Computed values

pyrochlore Lu2Zr2O7 (Fd-3m) by r²SCAN => average volume per atom 12.8 Å³/atom